DFT results

Calculations on C₂Na₂Pd (P-3m1) with r2SCAN shifted to the HSE06 gap yield a direct contribution to the absorption coefficient at 589 nm of 7.8 per μm.